When a neutral W vacancy (site 1 of 3) in W3MoO12 [P4mm] (32-atom cell) is calculated with DFT-PBE, the mean radial shift ⟨Δr⟩ of the defect's first neighbours (negative if inward) is 0.037 Å and the largest atomic shift in the host crystal is 0.212 Å.

We ran DFT (LDA) on a Va_Sb[0] center in zinc-blende InSb (32-atom cell) and found that its mean radial shift ⟨Δr⟩ of the defect's first neighbours (negative if inward) is -0.547 Å and its largest atomic shift in the host crystal is 0.547 Å.

We ran DFT-PBEsol on a Va_Pt[0] center in Pt-In-Ga compound PtInGa [F-43m, no. 216] (24-atom cell) and found that its mean radial shift ⟨Δr⟩ of the defect's first neighbours (negative if inward) is -0.093 Å and its largest atomic shift in the host crystal is 0.293 Å.

We ran DFT-PBE on a Va_Sc[0] center (site 4 of 4) in scandium aluminum nitride ScAlN2 [P3m1, no. 156] (48-atom cell) and found that its mean radial shift ⟨Δr⟩ of the defect's first neighbours (negative if inward) is 0.045 Å and its largest atomic shift in the host crystal is 0.215 Å.

When a Va_Te[0] center in magnesium telluride MgTe [Cmc2_1, no. 36] (under +1.5% of biaxial strain in the (10-10) plane, 32-atom cell) is calculated with DFT-PBE, the mean radial shift ⟨Δr⟩ of the defect's first neighbours (negative if inward) is -0.339 Å and the largest atomic shift in the host crystal is 0.498 Å.

We ran DFT-PBEsol on a Va_Ti[0] center in AlNTi2 MAX phase (32-atom cell) and found that its mean radial shift ⟨Δr⟩ of the defect's first neighbours (negative if inward) is 0.064 Å and its largest atomic shift in the host crystal is 0.076 Å.

We ran DFT-PBEsol on a Va_Ge[0] center (site 2 of 3) in Ge3Si [P-6m2, no. 187] (32-atom cell) and found that its mean radial shift ⟨Δr⟩ of the defect's first neighbours (negative if inward) is -0.589 Å and its largest atomic shift in the host crystal is 2.113 Å.

We ran DFT-PBEsol on a Va_Ti[0] center in zirconium titanium nitride ZrTiN2 [Pmmn, no. 59] (32-atom cell) and found that its mean radial shift ⟨Δr⟩ of the defect's first neighbours (negative if inward) is 0.069 Å and its largest atomic shift in the host crystal is 0.092 Å.

We ran DFT-PBEsol on a Va_Ti[0] center in Ti-Nb-Ru compound TiNbRu2 [P4/mmm, no. 123] (32-atom cell) and found that its mean radial shift ⟨Δr⟩ of the defect's first neighbours (negative if inward) is 0.003 Å and its largest atomic shift in the host crystal is 0.083 Å.

We ran DFT-PBEsol on a Pb_Ca[0] center in calcium lead titanium oxide CaPbTi2O6 [P4mm, no. 99] (40-atom cell) and found that its mean radial shift ⟨Δr⟩ of the defect's first neighbours (negative if inward) is 0.008 Å and its largest atomic shift in the host crystal is 0.153 Å.

We ran DFT-r2SCAN on a Va_O[0] center (next to 1 Sb and 2 Zn) in O4Sb2Zn [P4_2/mbc, no. 135] (28-atom cell) and found that its mean radial shift ⟨Δr⟩ of the defect's first neighbours (negative if inward) is -0.100 Å and its largest atomic shift in the host crystal is 0.299 Å.

When a Te_Sn[0] center in PbSSnTe [R3m, no. 160] (28-atom cell) is calculated with DFT-PBE, the mean radial shift ⟨Δr⟩ of the defect's first neighbours (negative if inward) is 0.028 Å and the largest atomic shift in the host crystal is 0.466 Å.

We ran DFT-PBE on a Va_C[0] center in Pu2C3-type C3La2 (40-atom cell) (remark: doubtful: the result may have an error that comes from the set-up or the analysis) and found that its mean radial shift ⟨Δr⟩ of the defect's first neighbours (negative if inward) is -0.243 Å.

When a Va_N[0] center (site 2 of 4) in CN4Nb4Ta [P3m1, no. 156] (40-atom cell) is calculated with DFT-PBE, the mean radial shift ⟨Δr⟩ of the defect's first neighbours (negative if inward) is 0.021 Å and the largest atomic shift in the host crystal is 0.022 Å.

We ran DFT-r2SCAN on a neutral O vacancy (site 4 of 8) in Ti3GeO8 [Cm] (36-atom cell) and found that its mean radial shift ⟨Δr⟩ of the defect's first neighbours (negative if inward) is 0.061 Å and its largest atomic shift in the host crystal is 0.499 Å.

We ran PBE+D3(BJ) on a S_Se[0] center (site 1 of 4) in NbS4Se4W3 [Pm, no. 6] (24-atom cell) and found that its mean radial shift ⟨Δr⟩ of the defect's first neighbours (negative if inward) is -0.024 Å and its largest atomic shift in the host crystal is 0.034 Å.

When a Va_In[0] center (site 2 of 3) in AsGaInSb [Pm, no. 6] (24-atom cell) is calculated with DFT-PBEsol, the mean radial shift ⟨Δr⟩ of the defect's first neighbours (negative if inward) is -0.290 Å and the largest atomic shift in the host crystal is 0.301 Å.

When a Va_N[0] center (site 2 of 8) in indium aluminum nitride In3Al5N8 [Pm, no. 6] (32-atom cell) is calculated with DFT-r2SCAN, the mean radial shift ⟨Δr⟩ of the defect's first neighbours (negative if inward) is -0.055 Å and the largest atomic shift in the host crystal is 0.242 Å.

We ran DFT-PBE on a Va_Ge[0] center (next to 4 Ge) in Ge3Sn [P-4m2, no. 115] (32-atom cell) and found that its mean radial shift ⟨Δr⟩ of the defect's first neighbours (negative if inward) is -0.400 Å and its largest atomic shift in the host crystal is 0.427 Å.

When a Ti_Ta[0] center (site 2 of 2) in tantalum titanium carbide Ta3TiC4 [Cmmm, no. 65] (32-atom cell) is calculated with DFT-r2SCAN, the mean radial shift ⟨Δr⟩ of the defect's first neighbours (negative if inward) is -0.013 Å and the largest atomic shift in the host crystal is 0.024 Å.

We ran DFT-PBEsol on an As_Sb[0] center (next to 4 Al) in Al6As5GaSb2 [Cm, no. 8] (42-atom cell) and found that its mean radial shift ⟨Δr⟩ of the defect's first neighbours (negative if inward) is -0.143 Å and its largest atomic shift in the host crystal is 0.144 Å.

We ran DFT-PBEsol on a B_Sb[0] center in As2BIn2Sb [Cm, no. 8] (30-atom cell) and found that its mean radial shift ⟨Δr⟩ of the defect's first neighbours (negative if inward) is -0.523 Å and its largest atomic shift in the host crystal is 0.806 Å.

When a Ge_Si[0] center (next to 3 C and 1 Ge) in C5GeSi5Sn [Cm, no. 8] (36-atom cell) is calculated with DFT-PBEsol, the mean radial shift ⟨Δr⟩ of the defect's first neighbours (negative if inward) is 0.074 Å and the largest atomic shift in the host crystal is 0.079 Å.

We ran DFT-PBEsol on a Va_S[0] center (next to 1 Cd and 3 Zn) in CdS2SeZn2 [P3m1, no. 156] (24-atom cell) and found that its mean radial shift ⟨Δr⟩ of the defect's first neighbours (negative if inward) is -0.173 Å and its largest atomic shift in the host crystal is 1.042 Å.

When an In_Al[0] center (site 1 of 2) in scandium indium aluminum oxide ScInAl2O6 [R3, no. 146] (40-atom cell) is calculated with DFT-r2SCAN, the mean radial shift ⟨Δr⟩ of the defect's first neighbours (negative if inward) is 0.176 Å and the largest atomic shift in the host crystal is 0.238 Å.

When a neutral Sr vacancy in tetragonal SrTiO3 [I4/mcm] (40-atom cell) is calculated with DFT-PBE, the mean radial shift ⟨Δr⟩ of the defect's first neighbours (negative if inward) is 0.073 Å and the largest atomic shift in the host crystal is 0.232 Å.

We ran DFT-PBEsol on a Va_P[0] center (site 2 of 3) in AlAs3Ga5P3 [P1, no. 1] (36-atom cell) and found that its mean radial shift ⟨Δr⟩ of the defect's first neighbours (negative if inward) is -0.176 Å and its largest atomic shift in the host crystal is 0.778 Å.

When a Va_Mg[0] center (site 2 of 3) in magnesium zinc selenide MgZnSe2 [P3m1, no. 156] (36-atom cell) is calculated with DFT-PBE, the mean radial shift ⟨Δr⟩ of the defect's first neighbours (negative if inward) is -0.132 Å and the largest atomic shift in the host crystal is 0.160 Å.

When a Va_La[0] center in LaSbTe [P4/nmm, no. 129] (24-atom cell) is calculated with DFT-PBEsol, the mean radial shift ⟨Δr⟩ of the defect's first neighbours (negative if inward) is -0.019 Å and the largest atomic shift in the host crystal is 0.082 Å.

We ran DFT-r2SCAN on a Va_P[0] center (site 1 of 2) in Ga2NP [P3m1, no. 156] (32-atom cell) and found that its mean radial shift ⟨Δr⟩ of the defect's first neighbours (negative if inward) is -0.109 Å and its largest atomic shift in the host crystal is 0.501 Å.

We ran DFT-PBE on a neutral Cd-on-Be antisite (site 1 of 2) in Cd2Be2S3Te [P3m1] (32-atom cell) and found that its mean radial shift ⟨Δr⟩ of the defect's first neighbours (negative if inward) is 0.253 Å and its largest atomic shift in the host crystal is 0.377 Å.

When a neutral Se vacancy (next to 1 Al and 3 Ni) in LiAlNi4Se8 [I-4m2] (28-atom cell) is calculated with DFT-PBEsol, the mean radial shift ⟨Δr⟩ of the defect's first neighbours (negative if inward) is 0.585 Å and the largest atomic shift in the host crystal is 1.746 Å.